Calculated properties

EAM (force field) gives Cu3AgCo (R3m) (-2% biaxial strain in the (0001) plane) an energy relative to the unstrained structure of 7.164 meV/atom and a mean in-plane stress σ_∥ (positive = tensile) of -4.648 GPa.
PET-OMat-S (machine-learned potential) predicts that Co3Ti3Ge2Si (P-62m) (-3% uniaxial strain along [11-20]) has an energy relative to the unstrained structure of 7.901 meV/atom and a uniaxial stress (+ tensile, − compressive) of -6.298 GPa.
PET-OMat-S (machine-learned potential) gives Zn2CuBa (Cmcm) (+3% biaxial strain in the (100) plane) an energy relative to the unstrained structure of 7.576 meV/atom and a mean in-plane stress σ_∥ (positive = tensile) of 1.748 GPa.
rev-vdW-DF2 predicts that HfSnPt2Se8 (P2/m) (+1.5% biaxial strain in the (001) plane, other dimensions held) has an energy relative to the unstrained structure of 4.509 meV/atom and a mean in-plane stress σ_∥ (positive = tensile) of 2.074 GPa.
DFT (r2SCAN) predicts that FeSbSe (P21/c) (+2.4% biaxial strain in the (001) plane) has an energy relative to the unstrained structure of 17.36 meV/atom and a mean in-plane stress σ_∥ (positive = tensile) of 6.194 GPa.
MACE-MPA-0+D3(BJ) (machine-learned potential) gives Sr4Te3 (R-3m) (-1.6% uniaxial strain along [1-100]) an energy relative to the unstrained structure of 0.965 meV/atom and a uniaxial stress (+ tensile, − compressive) of -0.475 GPa.
DFT (r2SCAN) gives SnHgAg2Se4 (Pmn21) (-1% uniaxial strain along [001]) an energy relative to the unstrained structure of 0.501 meV/atom and a uniaxial stress (+ tensile, − compressive) of -0.550 GPa.
WC gives RuAl2 (I4/mmm) (+2% uniaxial strain along [110], other dimensions held) an energy relative to the unstrained structure of 5.823 meV/atom and a uniaxial stress (+ tensile, − compressive) of 6.553 GPa.
PET-MAD-S 1.6 (machine-learned potential) predicts that Pt4Rh3 (Immm) (+1.2% uniaxial strain along [001]) has an energy relative to the unstrained structure of 1.241 meV/atom and a uniaxial stress (+ tensile, − compressive) of 2.245 GPa.
DFT (r2SCAN) predicts that Au3In (Pmmn) (+0.75% biaxial strain in the (001) plane) (remark: doubtful) has an energy relative to the unstrained structure of 1.067 meV/atom.
hybrid DFT (HSE06) predicts that triiron silicide (Fe3Si) (Fm-3m) (-1.5% uniaxial strain along [111]) (remark: doubtful) has an energy relative to the unstrained structure of -43.98 meV/atom and a uniaxial stress (+ tensile, − compressive) of 4.340 GPa.
PET-OMAD-S (machine-learned potential) predicts that D022 NbAl3 (I4/mmm) (-2% biaxial strain in the (110) plane) has an energy relative to the unstrained structure of 11.96 meV/atom and a mean in-plane stress σ_∥ (positive = tensile) of -6.488 GPa.
DFT (r2SCAN) gives In3Ga2As5 (C2) (-1.2% biaxial strain in the (100) plane) an energy relative to the unstrained structure of 2.578 meV/atom and a mean in-plane stress σ_∥ (positive = tensile) of -1.300 GPa.
PET-OMat-S (machine-learned potential) gives copper metavanadate (CuV2O6) (P-1) (-0.8% biaxial strain in the (001) plane) an energy relative to the unstrained structure of 0.511 meV/atom and a mean in-plane stress σ_∥ (positive = tensile) of -0.771 GPa.
SevenNet-0 (machine-learned potential) predicts that Ga2Al2BAs5 (R3m) (-3.6% uniaxial strain along [0001], other dimensions held) has an energy relative to the unstrained structure of 11.64 meV/atom and a uniaxial stress (+ tensile, − compressive) of -4.949 GPa.
DFT (r2SCAN) gives α-Ga4GeO8 (C2/m) (-1.5% uniaxial strain along [010]) an energy relative to the unstrained structure of 2.541 meV/atom and a uniaxial stress (+ tensile, − compressive) of -4.781 GPa.
MACE-MPA-0 (machine-learned potential) predicts that Ni4Cu3 (I4/mmm) (+1.5% biaxial strain in the (001) plane) has an energy relative to the unstrained structure of 2.800 meV/atom and a mean in-plane stress σ_∥ (positive = tensile) of 2.500 GPa.
HSEsol gives Cu4CoNb (F-43m) (+3% biaxial strain in the (001) plane) an energy relative to the unstrained structure of 21.18 meV/atom and a mean in-plane stress σ_∥ (positive = tensile) of 8.971 GPa.
DFT (LDA) gives CB4Cl6O (R3m) (+4.5% shear strain between [11-20] and [0001]) an energy relative to the unstrained structure of 0.476 meV/atom and a tangential stress of 0.176 GPa.
rev-vdW-DF2 gives BiN2F5 (Immm) (+1.5% biaxial strain in the (100) plane) an energy relative to the unstrained structure of -0.723 meV/atom and a mean in-plane stress σ_∥ (positive = tensile) of 0.232 GPa.
DFT (r2SCAN) gives ordered BaMgAl0.25Ga0.75 (I4mm) (-0.75% uniaxial strain along [110]) an energy relative to the unstrained structure of 0.370 meV/atom and a uniaxial stress (+ tensile, − compressive) of -0.354 GPa.
DFT-PBEsol predicts that Ni2PtCoSi4 (Pm) (+1% uniaxial strain along [100]) (remark: doubtful) has an energy relative to the unstrained structure of 0.711 meV/atom.
EAM (force field) predicts that TaW7 (C2/m) (+0.8% uniaxial strain along [100]) has an energy relative to the unstrained structure of 1.174 meV/atom and a uniaxial stress (+ tensile, − compressive) of 2.918 GPa.
PET-OMat-S (machine-learned potential) predicts that Co4IrTi (F-43m) (+2.4% uniaxial strain along [001]) has an energy relative to the unstrained structure of 4.556 meV/atom and a uniaxial stress (+ tensile, − compressive) of 4.919 GPa.